amorphous In-Ga oxide (In:Ga = 1:2), In atom (bonded to 5 O at 2.05 to 2.24 Å), defect-free, quenched sample 6; r²SCAN with semicore states (remark: such values missed their lab check, which had only other elements; a learned potential made the glass); ¹¹⁵In quadrupolar coupling constant C_Q -301 MHz